Relaxed structures from a DFT study of CO adsorbed on bare amorphous Al2O3

They can include metastable forms and reference structures, such as a clean host or a free molecule. Learned potentials proposed many of the starting structures, and made any amorphous part.

A slab (Al36CH6O58), relaxed in r2SCAN+rVV10 with the first 52 atoms held:
101
Lattice="10.3634 0 0 -0.0736 10.699 0 0 0 27" pbc="T T F"
H 0.559 4.656 5
H 9.607 0.713 5.199
H 5.632 10.403 5.731
O 0.467 5.129 5.829
O 9.748 10.666 5.761
H 9.216 6.821 6.071
O 5.081 10.394 6.52
H 5.85 3.325 6.611
H 1.074 0.032 6.696
O 8.667 6.339 6.703
O 9.895 2.857 6.856
O 7.309 9.059 6.923
O 7.394 1.112 7.008
O 5.21 2.731 7.013
O 2.407 3.369 7.13
Al 9.449 4.684 7.081
Al 1.776 5.05 7.104
O 2.843 6.349 7.106
Al 8.641 10.293 7.097
O 1.708 0.529 7.281
Al 1.059 2.227 7.485
Al 5.694 1.061 7.626
O 7.882 4.029 7.639
O 9.609 8.793 7.656
Al 8.473 2.212 7.85
Al 5.698 9.097 7.78
Al 8.071 7.673 7.858
O 3.776 9.044 8.201
Al 3.864 3.176 8.336
O 0.419 4.942 8.326
O 9.387 0.712 8.424
Al 3.141 7.388 8.432
O 4.031 1.361 8.509
O 6.329 7.542 8.528
Al 2.936 10.63 8.5
O 5.972 10.427 8.972
Al 6.879 4.149 9.114
O 0.801 2.328 9.245
O 5.134 4.168 9.174
Al 10.305 8.272 9.16
O 1.593 7.613 9.329
O 9.011 7.104 9.36
O 7.605 2.534 9.503
O 2.728 4.054 9.619
Al 0.226 0.58 9.739
O 4.096 6.629 9.674
Al 0.954 4.024 9.782
O 1.936 10.629 9.955
O 7.274 5.504 10.122
Al 5.875 6.843 10.183
O 9.971 9.604 10.252
Al 4.009 4.947 10.604
Al 5.888 10.11 10.679
Al 8.944 6.034 10.777
Al 8.096 1.83 10.996
O 10.145 4.617 10.998
Al 1.833 7.178 11.054
O 6.293 8.394 11.146
O 9.779 1.367 11.178
O 7.252 0.368 11.475
O 0.108 7.347 11.505
O 4.398 10.536 11.548
O 2.457 5.628 11.619
O 5.208 5.949 11.647
O 4.571 3.482 11.704
Al 2.525 10.354 11.695
O 2.543 8.512 11.942
Al 10.089 9.025 11.924
O 2.343 1.486 12.223
O 7.582 2.8 12.415
Al 0.593 1.372 12.526
O 8.525 5.83 12.5
O 0.767 10.311 12.555
Al 3.495 2.627 12.832
Al 6.906 8.34 12.824
O 8.543 9.056 12.781
Al 5.922 3.268 12.851
Al 9.887 4.64 12.882
Al 7.792 10.628 13.138
O 0.002 2.882 13.19
Al 4.849 0.042 13.329
Al 2.39 5.381 13.385
Al 5.122 6.056 13.368
O 5 1.806 13.516
O 6.276 9.861 13.592
O 0.708 5.582 13.805
Al 2.693 8.368 13.764
Al 8.731 2.632 13.871
O 2.955 3.863 13.863
O 6.086 4.653 13.924
O 3.529 6.699 13.901
O 6.445 7.082 13.863
O 3.424 9.92 13.955
Al 7.721 5.733 14.139
O 8.683 0.97 14.177
O 8.701 4.238 14.426
O 1.188 8.138 14.557
Al 0.061 6.909 14.8
O 8.766 6.803 15.097
C 0.291 6.024 16.739
O 0.115 5.513 17.722

A slab (Al36CH6O58), relaxed in r2SCAN+rVV10 with the first 52 atoms held:
101
Lattice="10.3634 0 0 -0.0736 10.699 0 0 0 27" pbc="T T F"
H 0.559 4.656 5
H 9.607 0.713 5.199
H 5.632 10.403 5.731
O 0.467 5.129 5.829
O 9.748 10.666 5.761
H 9.216 6.821 6.071
O 5.081 10.394 6.52
H 5.85 3.325 6.611
H 1.074 0.032 6.696
O 8.667 6.339 6.703
O 9.895 2.857 6.856
O 7.309 9.059 6.923
O 7.394 1.112 7.008
O 5.21 2.731 7.013
O 2.407 3.369 7.13
Al 9.449 4.684 7.081
Al 1.776 5.05 7.104
O 2.843 6.349 7.106
Al 8.641 10.293 7.097
O 1.708 0.529 7.281
Al 1.059 2.227 7.485
Al 5.694 1.061 7.626
O 7.882 4.029 7.639
O 9.609 8.793 7.656
Al 8.473 2.212 7.85
Al 5.698 9.097 7.78
Al 8.071 7.673 7.858
O 3.776 9.044 8.201
Al 3.864 3.176 8.336
O 0.419 4.942 8.326
O 9.387 0.712 8.424
Al 3.141 7.388 8.432
O 4.031 1.361 8.509
O 6.329 7.542 8.528
Al 2.936 10.63 8.5
O 5.972 10.427 8.972
Al 6.879 4.149 9.114
O 0.801 2.328 9.245
O 5.134 4.168 9.174
Al 10.305 8.272 9.16
O 1.593 7.613 9.329
O 9.011 7.104 9.36
O 7.605 2.534 9.503
O 2.728 4.054 9.619
Al 0.226 0.58 9.739
O 4.096 6.629 9.674
Al 0.954 4.024 9.782
O 1.936 10.629 9.955
O 7.274 5.504 10.122
Al 5.875 6.843 10.183
O 9.971 9.604 10.252
Al 4.009 4.947 10.604
Al 5.889 10.11 10.679
Al 8.944 6.034 10.777
Al 8.096 1.831 10.996
O 10.145 4.617 10.999
Al 1.833 7.178 11.054
O 6.293 8.394 11.146
O 9.779 1.368 11.178
O 7.252 0.368 11.475
O 0.109 7.347 11.505
O 4.398 10.537 11.548
O 2.457 5.628 11.62
O 5.208 5.949 11.647
O 4.571 3.483 11.704
Al 2.526 10.354 11.694
O 2.545 8.513 11.941
Al 10.09 9.025 11.924
O 2.344 1.486 12.223
O 7.582 2.8 12.415
Al 0.593 1.372 12.526
O 8.525 5.831 12.5
O 0.768 10.311 12.554
Al 3.495 2.628 12.832
Al 6.906 8.341 12.824
O 8.544 9.056 12.781
Al 5.923 3.269 12.851
Al 9.887 4.641 12.883
Al 7.793 10.628 13.137
O 0.002 2.882 13.19
Al 4.85 0.043 13.329
Al 2.39 5.381 13.386
Al 5.122 6.057 13.368
O 5.001 1.806 13.516
O 6.277 9.861 13.592
O 0.708 5.582 13.809
Al 2.693 8.368 13.763
Al 8.731 2.632 13.871
O 2.956 3.864 13.863
O 6.086 4.654 13.924
O 3.528 6.7 13.902
O 6.445 7.082 13.863
O 3.424 9.92 13.956
Al 7.72 5.734 14.139
O 8.684 0.97 14.177
O 8.701 4.239 14.425
O 1.186 8.141 14.552
Al 0.06 6.911 14.798
O 8.766 6.803 15.097
C 0.291 6.067 16.755
O 0.114 5.59 17.755

A slab (Al36CH6O58), relaxed in r2SCAN+rVV10 with the first 52 atoms held:
101
Lattice="10.3634 0 0 -0.0736 10.699 0 0 0 27" pbc="T T F"
H 0.559 4.656 5
H 9.607 0.713 5.199
H 5.632 10.403 5.731
O 0.467 5.129 5.829
O 9.748 10.666 5.761
H 9.216 6.821 6.071
O 5.081 10.394 6.52
H 5.85 3.325 6.611
H 1.074 0.032 6.696
O 8.667 6.339 6.703
O 9.895 2.857 6.856
O 7.309 9.059 6.923
O 7.394 1.112 7.008
O 5.21 2.731 7.013
O 2.407 3.369 7.13
Al 9.449 4.684 7.081
Al 1.776 5.05 7.104
O 2.843 6.349 7.106
Al 8.641 10.293 7.097
O 1.708 0.529 7.281
Al 1.059 2.227 7.485
Al 5.694 1.061 7.626
O 7.882 4.029 7.639
O 9.609 8.793 7.656
Al 8.473 2.212 7.85
Al 5.698 9.097 7.78
Al 8.071 7.673 7.858
O 3.776 9.044 8.201
Al 3.864 3.176 8.336
O 0.419 4.942 8.326
O 9.387 0.712 8.424
Al 3.141 7.388 8.432
O 4.031 1.361 8.509
O 6.329 7.542 8.528
Al 2.936 10.63 8.5
O 5.972 10.427 8.972
Al 6.879 4.149 9.114
O 0.801 2.328 9.245
O 5.134 4.168 9.174
Al 10.305 8.272 9.16
O 1.593 7.613 9.329
O 9.011 7.104 9.36
O 7.605 2.534 9.503
O 2.728 4.054 9.619
Al 0.226 0.58 9.739
O 4.096 6.629 9.674
Al 0.954 4.024 9.782
O 1.936 10.629 9.955
O 7.274 5.504 10.122
Al 5.875 6.843 10.183
O 9.971 9.604 10.252
Al 4.009 4.947 10.604
Al 5.889 10.108 10.68
Al 8.934 6.028 10.77
Al 8.11 1.825 10.992
O 10.137 4.629 10.986
Al 1.854 7.184 11.057
O 6.295 8.392 11.15
O 9.789 1.351 11.194
O 7.265 0.358 11.459
O 0.133 7.357 11.531
O 2.461 5.627 11.622
O 5.21 5.948 11.645
O 4.402 10.536 11.559
O 4.568 3.479 11.705
Al 2.525 10.357 11.682
O 2.58 8.514 11.944
Al 10.095 9.032 11.911
O 2.34 1.471 12.231
O 7.575 2.785 12.412
O 8.531 5.853 12.499
O 0.786 10.288 12.547
Al 0.587 1.351 12.587
Al 3.49 2.619 12.828
Al 6.91 8.338 12.829
O 8.557 9.041 12.78
Al 5.918 3.263 12.853
Al 9.885 4.644 12.872
Al 7.815 10.624 13.114
O 0.004 2.91 13.154
Al 4.861 0.038 13.34
Al 2.389 5.372 13.392
Al 5.124 6.052 13.367
O 4.998 1.803 13.521
O 6.301 9.872 13.59
O 0.704 5.599 13.794
Al 2.721 8.358 13.766
Al 8.745 2.637 13.85
O 2.944 3.851 13.86
O 6.085 4.651 13.921
O 3.529 6.688 13.903
O 6.441 7.082 13.865
O 3.467 9.893 14.003
O 8.77 0.961 14.109
Al 7.72 5.735 14.149
O 8.694 4.239 14.403
O 1.195 8.164 14.546
Al -0.008 6.996 14.601
O 1.262 1.03 15.054
O 8.773 6.813 15.088
C 1.655 0.473 15.955
